With HISS, we obtain for an O vacancy holding one H in amorphous Ga2O3 (mean over sites, Fermi level at the conduction band minimum, against ½O2 and ½H2) (remark: a learned potential made the glass; not checked against measurements) an E_f (q = +1) of 4.92 eV and an E_f (q = -1) of 4.28 eV.
Calculations on an interstitial H2 molecule in amorphous In-Ga-Zn oxide (In:Ga:Zn = 3:2:1) (mean over sites beside voids, Fermi level at the conduction band minimum, against H2 gas) with DD-PBE0 (remark: a learned potential made the glass; not checked against measurements) yield an E_form (molecular H2, charge 0) of 0.27 eV.
Calculations on CH2NC on the mixed cobalt/silicon-terminated CoSi (100) surface with optB88-vdW//rev-vdW-DF2 (remark: the same calculation in rev-vdW-DF2 missed its lab check) yield a formation energy taking CH4(g), NH3(g) and H2(g) as reference states of 3.03 eV.
Calculations on CH3CH2O(ads) on Ir(111) with r²SCAN+rVV10//rev-vdW-DF2 (remark: the same calculation in rev-vdW-DF2 missed its lab check) yield a formation energy taking CH4(g), H2O(g) and H2(g) as reference states of 1.48 eV.